Computed values

| Crystal | Space group | System | Method | Remark | E_vac − EF [eV] |
|---|---|---|---|---|---|
| rhombohedral InZnAuBa | #160 | (11-20) slab, 9.1 Å thick film | PBEsol | - | 3.27 |
| monoclinic Ni₃La₂Si₂ | #12 | (001) slab, 17.8 Å thick film | r²SCAN | - | 3.65 |
| HfSe₂ | - | Cl_Se center in a sheet, sublattice concentration 1/32 | HSE06 | doubtful: the k-mesh, or the interpolation on it, may be too coarse | 4.87 |
| tetragonal Zn₂Mg₂Sr | #139 | (100) slab, 13.3 Å thick film | TM | - | 3.38 |
| monoclinic Hf₂Y₂N₃ | #12 | (010) slab, 5.0 Å thick film | HSE06 | - | 2.97 |
| VSe₂ | - | I_Se center in a sheet, x_I = 12.5% | HLE16 | doubtful | 6.45 |
| Ni₄Pd₄Rh | - | (100)-oriented film, ~8 Å thick, indexed on the ordered crystal's axes, outermost Ni replaced by Co | PBEsol | - | 4.61 |
| orthorhombic PtRhGe₂ | #31 | (100) slab, 9.1 Å thick film | rev-vdW-DF2 | - | 4.84 |
| Ni3Sb | I4/mmm | (100) surface, 7.3 Å film | LDA | - | 4.77 |
| tetragonal SnGe₄C | #119 | (100) slab, d_slab = 7.6 Å, hydrogen termination | PBEsol | - | 4.04 |
| tetragonal HfTe₄ | #124 | (110) slab, 18.4 Å thick film | HSE06 | - | 4.58 |
| hexagonal NbScN₂ | #194 | (11-20) slab, 7.6 Å thick film | mBEEF | - | 3.31 |